{"formula": "LaCu2Ga", "sg": "R-3m", "xc": "r2SCAN-L", "density of states within about 0.2 eV of the Fermi level [states/eV per atom]": 0.740, "mean Fermi velocity [10⁵ m/s]": 3.966}
{"formula": "Co2SiGe2", "sg": "P-3m1, no. 164", "xc": "PBEsol", "density of states within about 0.2 eV of the Fermi level [states/eV per atom]": 0.496, "shear modulus (Hill average) [GPa]": 53.93, "Young's modulus (Hill average) [GPa]": 146.0, "elastic constant C11 [GPa]": 224.9, "elastic constant C12 [GPa]": 138.0, "elastic constant C13 [GPa]": 130.8}